Simulation summary

## NiCu₄ (I4/m), (110) surface plane, 11.9 Å thick
r2SCAN+rVV10 results
surface energy per unit area: 2.30 J/m^2